DFT results

PBEsol ΔSCF on r2SCAN+rVV10 geometries gives a surface Ir atom (bonded to 9 Ir, and to Cl of the adsorbate; 1.2 Å below the adsorbate-free surface's top heavy atom; one of 2 alike) beside reacted GaCl3 (split into Cl2Ga (on Ir) and Cl (on Ir)) on (111) surface of iridium with 25% of its fcc hollows occupied by oxygen in a 2×2 superstructure (coverage 0.98 per nm²) (remark: its lab check passed, but had no case like this; other products may be lower) a binding energy of the Ir 4f7/2 photoemission line (zero at the Fermi level, calibrated using one measured line) of 60.46 eV and a XPS chemical shift of Ir 4f7/2 from the substrate component of -0.35 eV.